Calculated properties

With r2SCAN, we obtain for RbAlAs₂O₇ (P-1, No. 2) an elastic stiffness constant C11 of 141 GPa, an elastic stiffness constant C12 of 51.2 GPa, an elastic stiffness constant C13 of 17.9 GPa, an elastic stiffness constant C22 of 146 GPa, an elastic stiffness constant C23 of 32.3 GPa and an elastic stiffness constant C33 of 103 GPa.
With r2SCAN, we obtain for Sr₈CuGa₂ (C2/m, No. 12) an elastic stiffness constant C11 of 23.7 GPa, an elastic stiffness constant C12 of 13.0 GPa, an elastic stiffness constant C13 of 11.8 GPa, an elastic stiffness constant C22 of 37.0 GPa, an elastic stiffness constant C23 of 13.8 GPa and an elastic stiffness constant C33 of 31.4 GPa.
With r2SCAN, we obtain for Mg₃Ni₆Si₂ (Im-3m, No. 229) an elastic stiffness constant C11 of 181 GPa, an elastic stiffness constant C12 of 77.0 GPa and an elastic stiffness constant C44 of 95.7 GPa.
With r²SCAN+rVV10, we obtain for Ca₆Te₅ (C2/m, No. 12) an elastic stiffness constant C11 of 66.3 GPa, an elastic stiffness constant C12 of 18.3 GPa, an elastic stiffness constant C13 of 23.4 GPa, an elastic stiffness constant C22 of 65.4 GPa, an elastic stiffness constant C23 of 22.9 GPa and an elastic stiffness constant C33 of 60.7 GPa.
With r2SCAN, we obtain for FeCoSi (P-62m, No. 189) an elastic stiffness constant C11 of 333 GPa, an elastic stiffness constant C12 of 128 GPa, an elastic stiffness constant C13 of 163 GPa, an elastic stiffness constant C33 of 264 GPa and an elastic stiffness constant C44 of 136 GPa.
Calculations on Ca2MgPd3Sb4 (P-4m2) with r2SCAN yield an elastic stiffness constant C11 of 90.0 GPa, an elastic stiffness constant C12 of 64.6 GPa, an elastic stiffness constant C13 of 63.1 GPa, an elastic stiffness constant C33 of 129 GPa, an elastic stiffness constant C44 of 18.2 GPa and an elastic stiffness constant C66 of 27.2 GPa.
Calculations on Mg₃FeAl₁₂Si₄O₂₄(BO₃)₄ (Pm, No. 6) with r²SCAN+U yield an elastic stiffness constant C44 of 64.4 GPa, an elastic stiffness constant C55 of 57.9 GPa, an elastic stiffness constant C66 of 119 GPa, an elastic stiffness constant C15 of -0.9 GPa, an elastic stiffness constant C25 of 0.2 GPa and an elastic stiffness constant C35 of -1.3 GPa.
Calculations on Sc₂Mn₂Ge₂C (C2/m, No. 12) with r2SCAN yield an elastic stiffness constant C44 of 87.2 GPa, an elastic stiffness constant C55 of 69.4 GPa, an elastic stiffness constant C66 of 59.2 GPa, an elastic stiffness constant C15 of 11.6 GPa, an elastic stiffness constant C25 of 4.0 GPa and an elastic stiffness constant C35 of -1.4 GPa.
With r2SCAN, we obtain for Sr₂F₅ (Ibam, No. 72) an elastic stiffness constant C11 of 129 GPa, an elastic stiffness constant C12 of 44.3 GPa, an elastic stiffness constant C13 of 52.3 GPa, an elastic stiffness constant C22 of 106 GPa, an elastic stiffness constant C23 of 47.5 GPa and an elastic stiffness constant C33 of 163 GPa.
Calculations on CaCuGa₂ (Cmcm, No. 63) with r2SCAN yield an elastic stiffness constant C44 of 27.9 GPa, an elastic stiffness constant C55 of 66.6 GPa and an elastic stiffness constant C66 of 27.3 GPa.
With r²SCAN+rVV10, we obtain for MgWO4 (C2/c) an elastic stiffness constant C11 of 248 GPa, an elastic stiffness constant C12 of 33.1 GPa, an elastic stiffness constant C13 of 92.1 GPa, an elastic stiffness constant C22 of 44.2 GPa, an elastic stiffness constant C23 of 21.0 GPa and an elastic stiffness constant C33 of 226 GPa.
With r2SCAN, we obtain for ErMo₂SbO₉ (C2/c, No. 15) an elastic stiffness constant C46 of -0.6 GPa.
With r2SCAN, we obtain for La₂YMg₅ (I4/mmm, No. 139) an elastic stiffness constant C11 of 68.9 GPa, an elastic stiffness constant C12 of 4.7 GPa, an elastic stiffness constant C13 of 34.0 GPa, an elastic stiffness constant C33 of 50.1 GPa, an elastic stiffness constant C44 of 36.3 GPa and an elastic stiffness constant C66 of 6.9 GPa.
Calculations on Ag₆GaSb (P4/mmm, No. 123) with r2SCAN yield an elastic stiffness constant C11 of 116 GPa, an elastic stiffness constant C12 of 81.3 GPa, an elastic stiffness constant C13 of 81.0 GPa, an elastic stiffness constant C33 of 112 GPa, an elastic stiffness constant C44 of 26.1 GPa and an elastic stiffness constant C66 of 33.3 GPa.
With r²SCAN+rVV10, we obtain for SrSn2S4 (Pnma) an elastic stiffness constant C11 of 44.2 GPa, an elastic stiffness constant C12 of 33.1 GPa, an elastic stiffness constant C13 of 31.5 GPa, an elastic stiffness constant C22 of 51.5 GPa, an elastic stiffness constant C23 of 34.4 GPa and an elastic stiffness constant C33 of 70.9 GPa.
With r2SCAN, we obtain for Y2PtIn8 (P4/mmm) an elastic stiffness constant C11 of 119 GPa, an elastic stiffness constant C12 of 40.2 GPa, an elastic stiffness constant C13 of 50.0 GPa, an elastic stiffness constant C33 of 112 GPa, an elastic stiffness constant C44 of 27.2 GPa and an elastic stiffness constant C66 of 27.9 GPa.